harmonic transition-state theory on optB88-vdW//rev-vdW-DF2 gives the reaction Ru(dmpd)* → Ru* + dmpd* on Ru(10-15) (dmpd: 2,4-dimethylpentadienyl) (remark: the same calculation in rev-vdW-DF2 missed its lab check on barriers; an earlier saddle may be higher) a 200 °C forward rate constant, log10(k/s⁻¹) of 9.9, a 300 °C forward rate constant, log10(k/s⁻¹) of 10.4, a 400 °C forward rate constant, log10(k/s⁻¹) of 10.7 and a common logarithm of the rate constant of the back reaction in s⁻¹ per site, at 300 °C and unit coverages of 8.2.